crystal  system  method  remark  result
gaseous Fe(CO)3(PF3)  name: tricarbonyl(trifluorophosphine)iron  ωB97M-V//ωB97X-D3(BJ)  not checked against measurements; the double hybrid and the other functionals disagree; a ground state's spin is unsure  vertical first electron affinity 1.53 eV
gaseous V(NtBu)H3  name: (tert-butylimido)trihydridovanadium  PBE0-D3(BJ)//ωB97X-D3(BJ)  not checked against measurements  vertical first electron affinity 1.04 eV; EA (adiabatic) 1.73 eV; first VDE of the corresponding monoanion 2.14 eV
gaseous Ni(OAc)  name: (acetato)nickel  CCSD(T)//ωB97X-D3(BJ)  not checked against measurements; this method's vertical and adiabatic electronic energies are in an impossible order, so at least one is poor  vertical first electron affinity 0.64 eV
gaseous PdF(hfac)  name: fluoro(hexafluoroacetylacetonato)palladium  B2GP-PLYP-D3(BJ)//ωB97X-D3(BJ)  not checked against measurements  vertical first electron affinity 2.80 eV; EA (adiabatic) 3.34 eV; first VDE of the corresponding monoanion 4.33 eV
gaseous Cr(CO)4(N2)  name: tetracarbonyl(dinitrogen)chromium  PBE0-D3(BJ)//ωB97X-D3(BJ)  not checked against measurements  vertical first electron affinity 1.74 eV; EA (adiabatic) 2.04 eV; first VDE of the corresponding monoanion 2.23 eV
gaseous Nb(OEt)2  name: diethoxoniobium  CCSD(T)//ωB97X-D3(BJ)  not checked against measurements; spin-contaminated  vertical first electron affinity 0.51 eV